Y₄SnTe₄ (space group C2/m), at 300 K; r2SCAN+rVV10; third-order anharmonic force in classically sampled thermal configurations as a percent of the harmonic force: 18; percentage contribution of four-phonon processes to the scattering of heat-carrying phonons: 7; Wigner coherence term as a percentage of total κL: 2